1. aluminium nitride (AlN), (Nᵢ + Ga(Al)) complex, charge +1, spin 1, about Cs symmetry, nucleus: N with 3 Al at 1.87 to 1.91 Å and 1 Ga at 1.89 Å, 2.85 Å from the atom with the most spin, mean of 2 alike: HSE06 ¹⁴N Fermi contact hyperfine constant 2.93 MHz, ¹⁴N anisotropic hyperfine constant b (A∥ = a + 2b) 0.94 MHz, ¹⁴N nuclear quadrupole coupling constant 1.19 MHz, asymmetry parameter η 0.15, atomic spin population (Voronoi partitioning) 0.031 electrons, s contribution to the site's PAW-sphere spin magnetisation 0.002 electrons